At the DFT-PBE level, HgSnPb₂Te₄ (#44) (remark: doubtful) shows a density of states within about 0.4 eV of the Fermi energy of 0.251 states/eV per atom.
At the DFT-PBE level, Na₆GeSe (#187) shows a density of states within about 0.2 eV of the Fermi energy of 0.272 states/eV per atom.
According to DFT-PBE, In₂CO (#227) (remark: doubtful) has a density of states within about 0.4 eV of the Fermi energy of 0.226 states/eV per atom.
According to DFT-PBEsol, ordered TiSi₀.₅Ge₀.₅ (#47) has a density of states within about 0.2 eV of the Fermi energy of 0.578 states/eV per atom.
According to DFT-PBE, SnRuSr₂O₆ (#87) (under uniaxial strain of -1.6% in the [001] direction) has a mean strain normal to the load axis of 0.529 %.
At the DFT-PBEsol level, hexagonal molybdenum monophosphide shows a density of states within about 0.2 eV of the Fermi energy of 0.382 states/eV per atom and an average band velocity magnitude at EF of 6.343 10⁵ m/s.
According to DFT (LDA), MoVSTe₃ (#156) (fixed WMoSTe₃ cell) has a computed bandgap energy of 0.0 eV.
At the PBE+D3(BJ) level, Zn₃Cs₂N₂Se (#191) shows a computed bandgap energy of 0.4 eV.
According to rev-vdW-DF2, Cu₂AgTaTi (#107) has an average volume per atom of 15 Å^3/atom.
According to rev-vdW-DF2, SiCN2H5BrCl2 (Pmm2) has an electron band mass of 0.31 m0.
According to DFT-PBEsol, BiAuCs₂I₆ (#123) has a ΔEf of -1.0 eV/atom.
According to PBE0@PBE, AlGa₂As₃ (#156) has a computed smallest valence-to-conduction band gap at the same k-point of 2.170 eV.